First-principles data

Crystal, Theory, Density of states N(E) averaged over approximately E_F ± 0.4 eV [states/eV per atom]
titanium aluminium carbide 312 MAX phase, HISS, 0.224